Crystal; Symmetry; Case; Method; Theoretical band gap [eV]; experimental value
P1 Pd1 Sr1; I4_1md; -; r²SCAN; 0.00; -
S4 V1 Zr1; Pc; (0 1 0) facet, 6.0 Å film; r²SCAN; 0.81; -
Al1 As1 In1 Sb1; R3m; (11-20) facet, 10.8 Å film; HISS; 1.34; -
Co2 Ni1 Pd2; I4mm; (1 1 0) facet, 5.5 Å film; HSEsol; 0.00; -
Mn2 N1 P1 Y1; Cmcm; (1 0 0) facet, 3.6 Å film; PBEsol+SOC; 0.00; -
Pd4AuZn5; P4/mmm; (110) surface, 4.1 Å film; r2SCAN+rVV10+SOC; 0.00; -
Hf2 Te3; P2_1/m; -; r²SCAN; 0.00; -
Y6N5F; C2/m; (010) surface, 5.2 Å film; AM05; 0.00; -
Rh3BSn; P4/mbm; -; HSE; 0.00; -
Ni6 Ti7; R-3m; (10-11) facet, 12.3 Å film; HISS; 0.00; -
Au3 In4 Sn2; I-4m2; (1 0 0) facet, 9.3 Å film; r2SCAN+SOC; 0.00; -
CeN; Fm-3m; (110) surface, 5.3 Å film; GGA-PBEsol; 0.00; bulk CeN (Fm-3m): band gap 0 eV (a metal, no gap)
Au2Zn2In; I4/mmm; (100) surface, 9.2 Å film; GGA-PBEsol; 0.00; -
In1 La3 Mg2; P4/mmm; (1 1 0) facet, 8.3 Å film; HISS; 0.00; -
N8 Si3 Sn3; Cc; -; revPBE0; 3.63; -
In4 Pd1 Sr1; P2_1/m; (1 0 0) facet, 8.8 Å film; GGA-PBEsol; 0.00; -